First-principles data

Within GW (G₀W₀@PBE), wurtzite MgO (P6$_{3}$mc) (at 6 GPa) is found to have a computed E$_{g}$^dir of 5.953 eV. Measurements on MgO (rock-salt, Fm-3m) at ambient pressure find a band gap of 8.0 eV (approximate value).